Simulation summary

orthorhombic La3S2Sb in Immm, no. 71 by r²SCAN+rVV10 → R(450 nm) 26 %, R(550 nm) 24 %, R(633 nm) 20 %, R(650 nm) 19 %
monoclinic Co3Pt4W2 in C2/m, no. 12 by DFT (r2SCAN) → V/N 14 Å3/atom